First-principles data

crystal & space group & system & method & result \\
\hline
Pt4S3Te5 & P3m1 & neutral S vacancy (site 2 of 3), 36-atom cell & r2SCAN+rVV10 & D(E) averaged from about 0.4 eV below to about 0.4 eV above E$_{F}$ 0.363 states/eV per atom \\
Mg$_{17}$Ba$_{2}$ & No. 166 & barium-site potassium (K$_{Ba}$), 1 in 4 & r2SCAN-L & D(E) averaged from about 0.4 eV below to about 0.4 eV above E$_{F}$ 0.513 states/eV per atom \\
Ru$_{3}$TaB & No. 221 & neutral missing boron atom (v$_{B}$), 35-atom cell & PBEsol & D(E) averaged from about 0.4 eV below to about 0.4 eV above E$_{F}$ 0.398 states/eV per atom \\
MgWRh6 & P4/mmm & - & LDA & D(E) averaged from about 0.4 eV below to about 0.4 eV above E$_{F}$ 0.870 states/eV per atom \\
Re$_{2}$Ta$_{9}$Si$_{16}$ & No. 1 & far pair & r2SCAN+SOC & D(E) averaged from about 0.4 eV below to about 0.4 eV above E$_{F}$ 0.356 states/eV per atom \\
La$_{5}$Ca$_{3}$Se$_{8}$ & No. 166 & neutral missing lanthanum atom (v$_{La}$) (site 3 of 3), 32-atom cell & WC & D(E) averaged from about 0.4 eV below to about 0.4 eV above E$_{F}$ 0.402 states/eV per atom \\
La4Cu4As3P & Imm2 & - & PBEsol & D(E) averaged from about 0.4 eV below to about 0.4 eV above E$_{F}$ 0.618 states/eV per atom; LaCuP–LaCuAs mixing energy (P63/mmc endmembers as reference) 2.788 meV per atom \\
Al$_{2}$AgTi & No. 119 & neutral antisite aluminum on the silver sublattice (Al$_{Ag}$), 36-atom cell & PBEsol & D(E) averaged from about 0.4 eV below to about 0.4 eV above E$_{F}$ 0.769 states/eV per atom \\
cubic niobium-tin & - & niobium-site lithium (Li$_{Nb}$), 1 in 24 & SOGGA & D(E) averaged from about 0.4 eV below to about 0.4 eV above E$_{F}$ 1.010 states/eV per atom \\
HfSeTe & Cm & - & HSE06+D3(BJ) & D(E) averaged from about 0.4 eV below to about 0.4 eV above E$_{F}$ 0.080 states/eV per atom \\
Ta2Ru & Cmcm & neutral Ta vacancy (next to 6 Ru and 8 Ta), 36-atom cell & PBEsol & D(E) averaged from about 0.4 eV below to about 0.4 eV above E$_{F}$ 0.669 states/eV per atom \\
CuAg$_{3}$La$_{4}$ & No. 123 & silver-site zinc (Zn$_{Ag}$) (8-fold site), 1 in 12 & PBEsol & D(E) averaged from about 0.4 eV below to about 0.4 eV above E$_{F}$ 1.058 states/eV per atom \\